First-principles data

[AM05] MnGa in P213, on the lattice of MnSi: density of states within about 0.2 eV of the Fermi energy = 0.854 states/eV per atom, spin polarization P close to the Fermi level = -8.11 %, largest atomic spin magnetic moment = 1.761 μB
[GW (G₀W₀@r2SCAN)] chalcopyrite BeSiN2: calculated bandgap energy = 5.36 eV